Simulation summary

According to DFT-r2SCAN, N on O's site in amorphous In-Ga-Zn oxide (In:Ga:Zn = 3:2:1) (at an O site originally bonded to Ga at 1.97 Å, In at 2.12 Å, In at 2.19 Å, In at 2.22 Å, Fermi level at the conduction band minimum, against ½N2 and ½O2) (remark: a learned potential made the glass; not checked against measurements, and a related check on crystals missed; one site in one model) has a formation energy (charge +1) of 5.76 eV and a formation energy (charge -1) of 4.42 eV.
At the HISS level, interstitial Cl in amorphous InGaZnO4 (at a site where it rests at charge -1 as a chloride ion, with Cl bonded to Ga at 2.35 Å, Zn at 2.54 Å, Fermi level at the conduction band minimum, against ½Cl2) (remark: a learned potential made the glass; not checked against measurements; one site in one model) shows a formation energy (charge -1) of -1.01 eV.
According to HSE06 (relaxed in HSE06), fluorine incorporated in place of oxygen in an amorphous In-Zn-O network (In-to-Zn ratio of 2 to 1) (O site, pre-defect bonds 1.89/1.98 Å to Zn and 2.15/2.18 Å to In, EF = EC, vs. ½F₂ and ½O₂) (remark: a learned potential made the glass; not checked against measurements; one site in one model) has a formation energy (charge +1) of -1.06 eV and a formation energy (charge -1) of 1.17 eV.
According to rev-vdW-DF2, atomic H adsorbed on Ru(0001) precovered with 1.3 PhEt per nm² (1.59 nm² cell, PhEt: ethylbenzene) (remark: this method missed its lab check on clean surfaces) has a formation energy (against H2(g)) of -0.59 eV.
According to rev-vdW-DF2, NH₂ adsorbed on the MeCp-precovered Ir(111) surface (1.9 MeCp/nm²) (supercell area of 1.61 nm²) (remark: this method missed its lab check on clean surfaces) has a formation energy (against NH3(g) and H2(g)) of -0.20 eV.
According to RPBE//rev-vdW-DF2, Cp adsorbed on Mo(110) (remark: the same calculation in rev-vdW-DF2 missed its lab check) has a formation energy (against CH4(g) and H2(g)) of 5.33 eV.
According to DFT-r2SCAN, a-InGaZnO (In:Ga:Zn = 4:1:1) with one O atom replaced by F (on a threefold O site with In neighbors at 2.08, 2.12 and 2.13 Å in the pristine host, Fermi energy at the conduction band edge, with respect to ½F₂ and ½O₂) (remark: a learned potential made the glass; not checked against measurements; one site in one model; the ion has left its site, so it's more like an interstitial near a neutral vacancy; in a larger cell the conduction band may take its electrons; includes a lasting rearrangement of the glass) has a formation energy (charge -1) of 0.07 eV.
According to DFT-HSE06, chlorine incorporated in place of oxygen in an amorphous In-Ga-O network (In-to-Ga ratio of 1 to 5) (O site whose first shell was Ga at 1.89, 1.93, 2.06 and 2.28 Å, electron chemical potential at the CBM, atomic chemical potentials set by ½Cl₂ and ½O₂) (remark: a learned potential made the glass; not checked against measurements; one site in one model; includes a lasting rearrangement of the glass; a lower form of another sort isn't counted) has a formation energy (charge +1) of 2.00 eV.
At the rev-vdW-DF2 level, Mo((CH3)3CN)2(N(CH3)2)2(NH2) adsorbed on Mo/N-terminated β-Mo2N(001) (remark: this method missed its lab check) shows a formation energy (against Mo(s), CH4(g), NH3(g) and H2(g)) of 5.18 eV.
According to DFT-r2SCAN, interstitial F in amorphous In-Ga-Zn oxide (In:Ga:Zn = 1:1:2) (at a site where it rests at charge -1 as a fluoride ion, with F bonded to Zn at 2.00 Å, Zn at 2.39 Å, In at 2.49 Å, Fermi level at the conduction band minimum, against ½F2) (remark: a learned potential made the glass; not checked against measurements; one site in one model) has a formation energy (charge -1) of -3.02 eV.
At the HISS level, an O vacancy near the interface of amorphous HfO2 on amorphous In3GaZn2O8 (6.4 Å into the amorphous In3GaZn2O8 from interface 1, at a site bonded to 1 Ga + 2 In + 1 Zn, Fermi level at the VBM of amorphous In3GaZn2O8, against O2 molecules) (remark: one site in one model; not converged with the cell's size; not checked against measurements) shows a formation energy (charge +1) of 1.41 eV.
At the DFT-r2SCAN level, near-interface V_N, SiO₂ on the polar faces of GaN (1.3 Å into the GaN from interface 1, the Ga face, (0001), of GaN against SiO2, at a site bonded to 4 Ga, Fermi level at the VBM of GaN, against N2 molecules) (remark: one site in one model; the defect moves or rebonds away from this site; includes a wider rearrangement of the stack; not converged with the cell's size; not checked against measurements) shows a formation energy (charge +3) of -1.58 eV and a formation energy (charge +2) of -0.12 eV.
At the DFT-r2SCAN level, an O₂ molecule at an interstitial site in amorphous InGaZnO with an In:Ga:Zn ratio of 5:1:6 (at a void-edge site hosting molecular O₂ (S = 1) at q = 0, neither O coordinated to a metal, EF = EC, O₂ gas reference) (remark: a learned potential made the glass; not checked against measurements, and a related check on crystals missed; without dispersion; one site in one model) shows a formation energy (charge 0) of 0.82 eV and a formation energy (charge -1) of 0.38 eV.
At the DD-PBE0 level, fluorine incorporated in place of oxygen in an amorphous In-Ga-O network (In-to-Ga ratio of 1 to 1) (O site, pre-defect bonds 1.90/1.92 Å to Ga and 2.24 Å to In, EF = EC, vs. ½F₂ and ½O₂) (remark: a learned potential made the glass; not checked against measurements; one site in one model; may include the glass's own relaxation) shows a formation energy (charge +1) of -0.43 eV and a formation energy (charge -1) of 0.14 eV.
At the r²SCAN+rVV10//rev-vdW-DF2 level, SiH₂OH on Si-terminated Mo₃Si(110) (remark: the same calculation in rev-vdW-DF2 missed its lab check) shows a formation energy (against H2O(g), SiH4(g) and H2(g)) of -2.12 eV.
According to RPBE//rev-vdW-DF2, cyclo[CH(SiH)CHCHCHCH] adsorbed on Si-terminated hexagonal MoSi2(10-11) (remark: the same calculation in rev-vdW-DF2 missed its lab check) has a formation energy (against SiH4(g), CH4(g) and H2(g)) of 6.01 eV.